| Crystal | Space group | System | Theory | Result |
|---|---|---|---|---|
| rock-salt lanthanum phosphide | - | +2.4% (001) biaxial strain, out-of-plane dimension fixed | RPBE | energy relative to the unstrained cell 16.32 meV/atom; mean in-plane stress, positive in tension 3.587 GPa |
| ordered Cd0.25Mg0.25Zn0.5Se | P-42m | +2.4% (110) biaxial strain, out-of-plane dimension fixed | PET-OMat-S (machine-learned potential) | energy relative to the unstrained cell 10.50 meV/atom; mean in-plane stress, positive in tension 2.553 GPa |
| AlAs (aluminum arsenide) | - | (001) plane strained biaxially by -4.5% | DFT-PBEsol | energy relative to the unstrained cell 34.37 meV/atom; mean in-plane stress, positive in tension -5.607 GPa |
| B7N4P3 | R3m | +0.75% biaxial strain in the (0001) plane | PET-MAD-S 1.6 (machine-learned potential) | energy relative to the unstrained cell 1.547 meV/atom; mean in-plane stress, positive in tension 3.840 GPa |
| CaF2 (calcium fluoride) | Pmc21 | applied [100]–[010] shear of +3.38% | revPBE | energy relative to the unstrained cell 0.093 meV/atom; shear stress 0.067 GPa |
| ordered ZnS0.5Se0.5 | P3m1 | (0001) plane strained biaxially by -1% | Stillinger-Weber (force field) | energy relative to the unstrained cell 1.869 meV/atom; mean in-plane stress, positive in tension -1.427 GPa |
| ordered W0.5Mo0.5S2 | P-6m2 | under uniaxial strain of +1.5% in the [0001] direction, other dimensions fixed | rev-vdW-DF2 | energy relative to the unstrained cell 0.377 meV/atom; uniaxial stress, positive in tension 0.678 GPa |
| ordered In0.75Ga0.25Te0.5Se0.5 | P3m1 | under uniaxial strain of +1% in the [1-100] direction, other dimensions fixed | DFT (LDA) | energy relative to the unstrained cell 0.575 meV/atom; uniaxial stress, positive in tension 0.588 GPa |